Computed values

Hf-site Mg adjacent to Hf-site Nb in monoclinic hafnium dioxide (charge 0, spin 1/2, about C1 symmetry, nucleus: Hf with 7 O at 2.06 to 2.23 Å, 2.23 Å from the atom with the most spin) was studied in DD-PBE0 on HSE06 geometries (remark: this charge is never the stable one), where its net unpaired spin inside the atomic Voronoi polyhedron equals -0.012 electrons.